DFT results

## NaCuNiF6 [No. 149]
r2SCAN+U results
density: 3.90 g/cm³
energy above competing phases: -5 meV/atom

## Sr2MnRhO6 [No. 14]
r2SCAN meta-GGA results
density: 6.17 g/cm³
energy above competing phases: 46 meV/atom
cohesive energy: 5.13 eV/atom
states at Fermi level: 0.32 per eV per atom